r2SCAN+rVV10 gives BiF3(100) [Pnma] deposited on GeS(100) [Pnma] a work of separation W_sep of 0.46 J/m2, a shortest film–substrate distance of 2.77 Å and an interfacial dipole of 0.26 eV.
r2SCAN+rVV10 predicts that Pm-3m RuAl(100) on Cm AlGa3N4(010) [wurtzite (11-20)] has a shortest film–substrate distance of 1.98 Å and an interfacial dipole of -0.02 eV.